G0W0 from r2SCAN + r2SCAN relaxation energies gives H(N) in wurtzite GaN (remark: the host's gap may be too narrow; not converged with the cell's size; not checked against measurements) a transition level above valence band (+2/0) of 2.35 eV.

RPBE ΔSCF on r2SCAN+rVV10 geometries gives an Al atom (bonded to F and 2 C) of gaseous fluorodimethylaluminium (AlMe2F) (isolated molecule) (remark: its lab check passed, but lacked some of these elements) a core-level Al 2p3/2 binding-energy shift (relative to Al bonded to 3 Cl in gaseous AlCl3) of -2.02 eV.

HISS + transition-state theory with a kT/h prefactor predicts that an O vacancy near the interface of orthorhombic Hf0.5Zr0.5O2(100) on amorphous SiO2 (0.6 Å into the amorphous SiO2 from interface 1, total charge +1, reaction: H in the O vacancy → the vacancy + H on a nearby anion) (remark: one path at one site in one model; not checked against measurements) has a log10 of the zero-point-corrected forward rate per second (at 125 °C) of -18.9, a log10 of the zero-point-corrected forward rate per second (at 400 °C) of -5.7, a log10 of the zero-point-corrected reverse rate per second (at 125 °C) of 8.1 and a log10 of the zero-point-corrected reverse rate per second (at 400 °C) of 10.3.

DFT (r2SCAN) predicts that Se on O's site in alpha-quartz SiO2 (P3221) (net spin 1 μB at charge -1 and 0 μB at charge -2, in a metastable form at charge -2) (remark: one charge is never the lowest (negative U); it has rearranged away from the named sites; other motions may carry the capture; one vibration describes it poorly; one charge would lose its carrier to a band; from an extrapolated curve; such barriers missed their lab check, and real ones can be far lower) has a Marcus capture barrier (hole capture at charge -2) of 1.87 eV.